With DFT (r2SCAN), we obtain for a Zn atom (bonded to 4 O; 2.39 Å from the defect) at interstitial H (charge +1; as a hydroxyl; nearest metals Zn at 2.2 Å, Zn at 2.4 Å, In at 2.5 Å, Ga at 2.7 Å and Ga at 2.8 Å) in amorphous InGaZnO₄ (a-InGaZnO₄) (remark: such values missed their lab check; a learned potential made the glass) a ⁶⁷Zn NQCC (C_Q) of 31.0 MHz and an EFG tensor asymmetry of 0.45.